Calculated properties

r2SCAN predicts that BaSr3Zr4O12 (P-42m) (+1% biaxial strain parallel to (001)) has an out-of-plane strain normal to (001) of -0.533 %.
HSE06 gives Co2BiAsS2 (P21) a crystal density of 8.086 g cm⁻³, an average nearest-neighbour interatomic distance of 2.326 Å, a lattice constant a of 5.748 Å, a cell parameter along the b axis of 5.757 Å, a c-axis lattice parameter of 5.782 Å and a conventional unit cell angle β of 90.82 °.
HSE06 predicts that Pb2Si2CGe3 (Cmm2) (constrained to the Sn2Si2CGe3 lattice) has a calculated bandgap of 0.00 eV.
rMS-RPBEl predicts that Nb3Au (Pm-3n) (-0.75% uniaxial strain parallel to [001]) has a mean density of states in a window of roughly ±0.2 eV centred on EF of 1.454 states/eV per atom.
PBEsol gives BaCaZnS3 (Cmcm) an effective mass of electrons of 0.43 mₑ.
BLYP predicts that SrCa3Ni4 (P3m1) has a mean density of states in a window of roughly ±0.2 eV centred on EF of 0.772 states/eV per atom, a spin polarisation of the electronic states near the Fermi level of 4.60 % and a largest atomic spin magnetic moment of 0.141 μ_B.
r2SCAN+D3(BJ) predicts that GeI3 (R-3) (-3% biaxial strain parallel to (10-10)) has a strain-induced change in total energy of 5.237 meV/atom and an average in-plane stress (tensile positive) of -0.650 GPa.
r2SCAN gives BaSeBr (Immm) a mean atomic volume of 37.0 Å³ per atom.
SevenNet-0 (machine-learned potential) predicts that CaCu3Si2 (P63/mmc) has a formation enthalpy of -0.29 eV per atom.
SevenNet-0 (machine-learned potential) gives InAl7As7P (Cm) (-3% biaxial strain parallel to (100)) a strain-induced change in total energy of 18.55 meV/atom and an average in-plane stress (tensile positive) of -4.253 GPa.
HSE06 gives FeCuGe (Cmcm) (on the lattice of FeCuSi) a mean density of states in a window of roughly ±0.4 eV centred on EF of 0.245 states/eV per atom and a largest atomic spin magnetic moment of 2.880 μ_B.
r2SCAN+rVV10+SOC predicts that Pb6H18F2N2Pd (C2/m) has an effective mass of electrons of 0.54 mₑ.